DFT results

[hybrid DFT (HSE06)] La4RuIrAg2 (space group Pm, no. 6): mean atomic volume = 27.1 A^3/atom